Simulation summary

[OFR2] HfNb2Cr2N5 in R3m, substitutional Mo on the Cr site (site 1 of 2), 1 in 8: maximum local spin moment = 2.512 Bohr magnetons
[CHGNet 0.3.0 (machine-learned potential)] ordered WAl0.5In0.5O4 in C2/c: volume per atom = 11.7 Å³ per atom